cubic ordered Cs3Ta0.5Nb0.5S4 in P-43m, No. 215 was studied in DFT-r2SCAN, where its mean electron mass equals 0.97 m_e.
rhombohedral O6 Sc1 Y3 in R-3, No. 148 was studied in DFT-PBEsol, where its volume equals 13.9 Å³/atom.
Within TPSS, tetragonal Cu2 Mg1 N1 Zn1 in P4/mmm, No. 123 is found to have a density of states within about 0.4 eV of the Fermi level of 0.342 states/eV per atom.
monoclinic O7 Sr1 Ti2 Zr1 in C2, No. 5 (on the lattice of CaZrTi2O7) was studied in DFT-HSE06 (remark: doubtful), where its mean electron mass equals 2.14 m_e.
rhombohedral Nb7 Ni6 in R-3m, No. 166 (-1% uniaxial strain along [1-100]) was studied in DFT-r2SCAN, where its density of states within about 0.4 eV of the Fermi level equals 0.973 states/eV per atom, its energy relative to the unstrained cell equals 1.261 meV/atom and its uniaxial stress, positive in tension equals -2.587 GPa.
Within optB88-vdW, orthorhombic Al3 Co1 Hf1 Ni2 Zr2 in Amm2, No. 38 (-1% biaxial strain in the (001) plane) is found to have a density of states within about 0.2 eV of the Fermi level of 0.685 states/eV per atom.
Within DFT-r2SCAN, rhombohedral C1 N1 Rb1 in R3m, No. 160 is found to have a hole mass (harmonic mean over directions) of 2.659 m_e.
trigonal Cu2 O4 Sc1 Y1 in P-3m1, No. 164 (-1.2% biaxial strain in the (0001) plane) was studied in TASK (remark: doubtful), where its hole mass (harmonic mean over directions) equals 6.446 m_e.
Within DFT-r2SCAN, CrSn2 in P6222 (-0.75% biaxial strain in the (0001) plane) is found to have a calculated band gap of 0.00 eV.
Within DFT-r2SCAN, Ag3Sn in P63/mmc (-0.8% biaxial strain in the (10-10) plane) is found to have a lattice constant c of 4.746 Å, a density of 9.784 g/cm³, a mean distance to the nearest neighbour of 2.933 Å, a shortest distance from Sn to its first shell of neighbours of 2.965 Å, a longest distance from Sn to its first shell of neighbours of 3.037 Å and a strain normal to the (10-10) plane of 1.055 %. In the lab, unstrained Ag3Sn (Cu3Ti type (oP8), Pmmn) shows a density of 9.93 g/cm³.
Within HSE06@PBE, cubic Ba2 Mg1 O6 S1 in Fm-3m, No. 225 is found to have a calculated band gap of 3.42 eV.
Within WC, tetragonal ordered Ta0.5Nb0.5Co2Al in P4/mmm, No. 123 (remark: doubtful: it includes the strain energy of another functional's geometry) is found to have an energy of formation of -0.47 eV/atom.
orthorhombic ordered SrSn0.75Si0.25 in Pmm2, No. 25 (on the lattice of Sr4Ga3Si) was studied in DFT (LDA), where its calculated band gap equals 0.00 eV.
Within DFT-r2SCAN, monoclinic ordered BaMnRhAs1.5P0.5 in C2, No. 5 is found to have a volume of 20.4 Å³/atom.
trigonal Cu2 Mg1 Pd3 in P-3m1, No. 164 was studied in PET-OMAD-S (machine-learned potential), where its shear modulus (Hill average) equals 45.71 GPa, its Young's modulus (Hill average) equals 124.0 GPa, its elastic constant C11 equals 245.4 GPa, its elastic constant C12 equals 108.8 GPa, its elastic constant C13 equals 81.13 GPa and its elastic constant C33 equals 264.8 GPa.
tetragonal ordered Ta1.5Nb0.5Mo in I4/mmm, No. 139 (I4/mmm order with 56% unlike pairs) was studied in PET-OMAD-S (machine-learned potential), where its energy of formation equals -0.11 eV/atom.